According to DFT-HSE06, O-deficient site (V_O) with added S close to the a-ZrO2/a-Al2O3 interface (0.1 Å into the amorphous Al2O3 from interface 1) (remark: one site in one model; this method missed its lab check) has a (+2/0) charge transition level above the VBM of amorphous ZrO2 of 2.22 eV.